Computed values

Task: estimate the r2SCAN+rVV10//rev-vdW-DF2 result for adsorbed COOH on Si-terminated TaSi$_2$(10-12) (remark: the same calculation in rev-vdW-DF2 missed its lab check).
Answer: reaction energy to form it from the gases H$_2$O, CH$_4$ and H$_2$ 1.27 eV